DFT results

Q: What does r²SCAN+rVV10 on r²SCAN geometries give for Y interstitial in a-Zr$_2$Al$_2$O$_7$ (in charge state +3, mean value across supercells) (remark: not checked against measurements; a learned potential made the glass; a lower path may be missing)?
A: The energy barrier to migrate 10 Å from the most stable site is 4.45 eV.

Q: What does HSE06 on r²SCAN geometries give for an extra Ir atom in amorphous HfAl2O5 (charge 0, mean over cells) (remark: not checked against measurements; a learned potential made the glass; a lower path may be missing; the glass settles at the lowest site, which raises the barrier)?
A: The energy barrier to migrate 10 Å from the most stable site is 2.61 eV.

Q: What does PBEsol on r²SCAN geometries give for an extra Al atom in amorphous As2Se3 (charge +1, mean over cells) (remark: the same calculation in r2SCAN missed its lab check; a learned potential made the glass; the guest binds to a flaw of the glass in some cells)?
A: The energy barrier to migrate 10 Å from the most stable site is 1.52 eV.

Task: estimate the r²SCAN result for an extra nickel atom in amorphous SiOₓ where x = 1.75 (in charge state 0, mean value across supercells) (remark: not checked against measurements; the glass is a bond-switching model).
Answer: energy barrier to migrate 10 Å from the most stable site 2.48 eV

Task: estimate the PBEsol on r²SCAN geometries result for Ag interstitial in a-Zn$_2$SiO$_4$ (in charge state +1, mean value across supercells) (remark: not checked against measurements; a learned potential made the glass).
Answer: energy barrier to migrate 10 Å from the most stable site 1.62 eV

Task: estimate the HSE06 on r²SCAN geometries result for Ti interstitial in a-LaAlO$_3$ (in charge state +4, mean value across supercells) (remark: not checked against measurements; a learned potential made the glass; a lower path may be missing).
Answer: energy barrier to migrate 10 Å from the most stable site 4.18 eV

Q: What does HSE06 on r²SCAN geometries give for an added Zn atom in a-Si:H (H content 10 at.%) (in charge state 0, mean value across supercells) (remark: not checked against measurements; a learned potential made the glass; a saddle is unconfirmed; a lower path may be missing; may be too low, as a lower state was found)?
A: The energy barrier to migrate 10 Å from the most stable site is 2.02 eV.

Q: What does r²SCAN+rVV10 on r²SCAN geometries give for amorphous BN (sp²-bonded) containing one interstitial Y atom (in charge state +1, mean value across supercells) (remark: not checked against measurements; the glass is a bond-switching model; may be too low, as a lower state was found; a lower path may be missing; the glass settles at the lowest site, which raises the barrier)?
A: The energy barrier to migrate 10 Å from the most stable site is 3.76 eV.